Calculated properties

Formula & Case & Theory & Remark & Hole optical effective mass [m0] & Drude plasma frequency [eV] \\
\hline
2H-MoS2 (P63/mmc) with V on 2% of the Mo sites (3.7×10²⁰ cm⁻³) & bulk layered crystal, periodic array of neutral dopants, at the undoped r2SCAN+rVV10 lattice, no spin-orbit coupling & r²SCAN on r²SCAN+rVV10 geometries & the same calculation in HSE06 missed its lab check & 0.806 & 0.795 \\